{"formula": "SiO2 on Si(001) under 1.5% biaxial tension", "case": "model's 10 Si atoms bonded to two O and two Si in the Si in a stack", "xc": "PBEsol on HSE06 geometries", "remark": "atoms' shifts narrowly missed their lab check; one small model of the interface; the frozen core made Si's shifts 12% too large in test molecules", "average initial-state Si 2p core-level binding energy shift with respect to the mean line position within the silicon [eV]": 0.95, "minimum initial-state Si 2p core-level shift relative to the mean line inside the Si [eV]": 0.60, "maximum initial-state Si 2p core-level shift relative to the mean line inside the Si [eV]": 1.23}